{"compound": "orthorhombic Al2Ti", "space_group": "Cmmm", "system": "atomic site-swapping disorder, long-range order -0.01, with 1 for full order and 0 for random, initialized ferromagnetically, frozen ions, averaged over crystal directions", "method": "PBEsol + Kubo-Greenwood", "remark": "not checked against measurements; relaxed without spin", "spin-up residual resistivity (spin parallel to the initial moments) [micro-ohm cm]": 290, "spin-down residual resistivity (spin antiparallel to the initial moments) [micro-ohm cm]": 290}
{"compound": "4H-SiC", "space_group": "P63mc", "system": "Si on C's site next to vanadium (V, which isn't a vacancy) on Si's site, 4H polytype, charge +2, spin 1/2, on the hexagonal site of C and the hexagonal site of Si, about Cs symmetry, nucleus: Si with 4 C at 1.82 to 1.95 Å and 1 V at 2.42 Å, 2.42 Å from the atom with the most spin, mean of 2 alike", "method": "hybrid DFT (HSE06)", "remark": "the isotropic part lacks core polarization", "²⁹Si HFC Axx (principal value of smallest magnitude) [MHz]": 1.33, "²⁹Si principal hyperfine coupling constant (intermediate in magnitude) [MHz]": 3.98, "²⁹Si HF tensor principal value Aii (largest in magnitude) [MHz]": 5.88}